{"formula": "stibivanite (Sb2VO5)", "sg": "C2/c, no. 15", "case": "(001)-layered antiferromagnetic order", "xc": "DFT (r2SCAN)", "density [g/cm³]": 5.240, "mean distance to the nearest neighbour [Å]": 1.896, "experimental value": "Sb2VO5 (stibivanite, C2/c): density 5.12 g/cm³"}
{"formula": "Mg2Zn3SSe4", "sg": "R3m, no. 160", "case": "ε_biax = +3% in the (10-10) plane, all other strains zero", "xc": "DFT (PBEsol)", "mean electron effective mass [electron masses]": 0.13}
{"formula": "tungsten platinum sulfide WPtS4", "sg": "P-3m1, no. 164", "xc": "GFN1-xTB (tight binding)", "remark": "doubtful: it relaxed to a cell whose proportions differ from the given one's by over 8%", "calculated band gap [eV]": 0.00}
{"formula": "Ca2MgRh2 intermetallic", "sg": "Immm, no. 71", "xc": "PET-OMat-S (machine-learned potential)", "lowest optical phonon at the zone centre (negative if imaginary) [cm⁻¹]": 71.67}
{"formula": "strontium lutetium indium telluride Sr2LuInTe4", "sg": "P2/m, no. 10", "xc": "PET-OMat-S (machine-learned potential)", "lowest optical phonon at the zone centre (negative if imaginary) [cm⁻¹]": 38.89}
{"formula": "CsRbNaYCl6", "sg": "F-43m", "case": "-0.8% biaxial strain in the (001) plane", "xc": "DFT (r2SCAN)", "energy relative to the unstrained cell [meV/atom]": 0.979, "mean in-plane stress, positive in tension [GPa]": -0.447}
{"formula": "AgCu2Sn4 intermetallic", "sg": "C2/m, no. 12", "case": "at the lattice parameters of NiCu2Sn4", "xc": "DFT (r2SCAN)", "density of states within about 0.2 eV of the Fermi level [states/eV per atom]": 0.334, "shear modulus (Hill average) [GPa]": 28.95, "Young's modulus (Hill average) [GPa]": 80.54, "Poisson's ratio (Hill average)": 0.391, "longitudinal speed of sound in a polycrystal [km/s]": 4.267, "transverse speed of sound in a polycrystal [km/s]": 1.804}
{"formula": "SrPtGa2Pb intermetallic", "sg": "I4mm, no. 107", "case": "P = 10 GPa", "xc": "MS0", "density of states within about 0.2 eV of the Fermi level [states/eV per atom]": 0.344}
{"formula": "Mg3Y3Au2Cu intermetallic", "sg": "P-62m, no. 189", "xc": "DFT (r2SCAN)", "formation energy [eV per atom]": -0.59}
{"formula": "Sc2Cu2Al intermetallic", "sg": "Immm, no. 71", "xc": "PET-OMat-S (machine-learned potential)", "formation energy [eV per atom]": -0.37}
{"formula": "ruthenium iridium cobalt silicide Ru4IrCoSi2", "sg": "P-4m2, no. 115", "xc": "DFT (PBEsol)", "volume [Å³ per atom]": 13.0}
{"formula": "ScZnBi intermetallic", "sg": "I4/mmm, no. 139", "xc": "vdW-DF-cx", "calculated band gap [eV]": 0.00}
{"formula": "Co2Pt2NiAl intermetallic", "sg": "C2/m, no. 12", "case": "uniaxial [001] strain of +3%, laterally clamped", "xc": "PBEsol+DMFT", "largest lasting moment of a d shell in the paramagnet [μB]": 1.153, "largest instantaneous moment of a d shell [μB]": 1.707, "mass enhancement of the quasiparticles": 2.718}
{"formula": "PbSb2O6", "sg": "P-31m, no. 162", "xc": "hybrid DFT (HSE06)", "formation energy [eV per atom]": -1.45}
{"formula": "NaLuTe2", "sg": "R-3m", "xc": "vdW-DF-C09", "bulk modulus [GPa]": 32}
{"formula": "nickel tin antimonide Ni2SnSb", "sg": "P-6m2, no. 187", "case": "+0.75% (11-20) biaxial strain", "xc": "LAK", "volume [Å³ per atom]": 18.1}
{"formula": "lanthanum yttrium lutetium oxide La2Y3LuO9", "sg": "P3m1, no. 156", "case": "under uniaxial strain of -3.6% in the [0001] direction", "xc": "HSE06@PBE", "calculated band gap [eV]": 5.61}
{"formula": "indium gallium silicide In8GaSi", "sg": "P1, no. 1", "xc": "hybrid DFT (HSE06)", "calculated band gap [eV]": 0.00}
{"formula": "strontium indium arsenide SrInAs", "sg": "P-6m2, no. 187", "xc": "DFT (r2SCAN)", "remark": "doubtful: the cell is unstable against strain in DFT", "elastic constant C11 [GPa]": 46.14, "elastic constant C12 [GPa]": 79.83, "elastic constant C13 [GPa]": 13.66, "elastic constant C33 [GPa]": 55.92, "elastic constant C44 [GPa]": 22.65}
{"formula": "titanite-type CaGe2O5", "sg": "C2/c, no. 15", "xc": "PBEsol+D3", "calculated smallest direct gap [eV]": 2.608}
{"formula": "MgMoN2", "sg": "P63/mmc", "case": "+1% uniaxial strain along [11-20], other dimensions held", "xc": "DFT (LDA)", "hole mass (harmonic mean over directions) [m_e]": 0.392, "energy relative to the unstrained cell [meV/atom]": 1.581, "uniaxial stress, positive in tension [GPa]": 5.780}
{"formula": "NbRu2Zn intermetallic", "sg": "Fm-3m, no. 225", "xc": "r2SCAN+SOC", "density of states within about 0.2 eV of the Fermi level [states/eV per atom]": 0.829}
{"formula": "GaSiO3", "sg": "P-31m, no. 162", "case": "under +0.75% shear between [1-100] and [0001]", "xc": "hybrid DFT (HSE06)", "mean distance to the nearest neighbour [Å]": 1.800, "shortest distance from Si to its first shell of neighbours [Å]": 1.772, "longest distance from Si to its first shell of neighbours [Å]": 1.774}
{"formula": "potassium ruthenium oxide KRuO3", "sg": "P2_1/c, no. 14", "case": "ε_biax = +1% in the (001) plane, all other strains zero", "xc": "DFT (PBEsol)", "remark": "doubtful: two programs disagree under PBEsol", "largest spin moment on one atom [μB]": 0.457, "energy relative to the unstrained cell [meV/atom]": 2.577}